r2SCAN meta-GGA gives Sr2YAu4Ga3 [P-4m2] an EFG tensor eigenvalue V_zz for Sr of 2.26 ×10²¹ V/m², an asymmetry parameter of the electric field gradient at Sr of 0.51, a modulus of the strontium nuclear quadrupole coupling e²Qq/h of 16.7 MHz, a highest ν_NQR(Sr) of 2.72 MHz, an EFG tensor eigenvalue V_zz for Y of 6.27 ×10²¹ V/m² and an asymmetry parameter of the electric field gradient at Y of 0.00.
r2SCAN meta-GGA predicts that CuMg3Pt2 [Cmmm] has an unscreened Drude ħω_p of 6.97 eV, a minimum unscreened plasma energy over polarizations of 6.90 eV, a lowest bulk plasmon energy of 14.66 eV, a plasmonic FOM (−Re ε/Im ε) at 633 nm of 1.2, a solar-weighted absorptance of an optically thick sample of 22 % and a visible light transmission (VLT) through a 10 nm film of 31 %.
r2SCAN meta-GGA predicts that Ga2Pt4Y3 [C2/m] has an electron occupation of the 4d subshell per yttrium atom of 1.9, a DOS-weighted average of E − E_F over occupied Y 4d states of -2.83 eV, an electron occupation of the 5d subshell per platinum atom of 9.0, a DOS-weighted average of E − E_F over occupied Pt 5d states of -3.69 eV, an electron occupation of the 4s subshell per gallium atom of 1.2 and a DOS-weighted average of E − E_F over occupied Ga 4s states of -7.13 eV.
r2SCAN+U gives BaF7MgW [P2_1/c] a magnitude of the W spin magnetic moment with spin-orbit coupling of 1.45 μB.
r2SCAN meta-GGA gives Nb7Ta4 [P-1] a stiffness matrix element C44 of 42.4 GPa, a stiffness matrix element C55 of 54.1 GPa, a stiffness matrix element C66 of 50.8 GPa, a stiffness matrix element C14 of -0.3 GPa, a stiffness matrix element C15 of 0.9 GPa and a stiffness matrix element C16 of 0.4 GPa.
r2SCAN meta-GGA gives Cu6Pd3Pt2 [R-3m] an absorption cross section per unit volume of a small sphere in water from 400 to 700 nm of 19 μm²/μm³ and an absorption cross section per unit volume of a small sphere in water from 700 to 1350 nm of 3.6 μm²/μm³.
r2SCAN meta-GGA predicts that Li4SrBr6 [Cmcm] has a mean Li Bader volume of 4.0 Å3, a mean Sr Bader volume of 19.1 Å3 and a mean Br Bader volume of 37.8 Å3.
r2SCAN+rVV10 predicts that CeCl4H2Y [P-6m2] has an electron occupation of the 5d subshell per cerium atom of 1.7, an electron occupation of the 4f subshell per cerium atom of 1.2, an occupied Ce 4f band center relative to the valence band maximum of -0.37 eV, an electron occupation of the 4d subshell per yttrium atom of 1.7, an electron occupation of the 1s subshell per hydrogen atom of 1.1 and an occupied H 1s band center relative to the valence band maximum of -3.83 eV.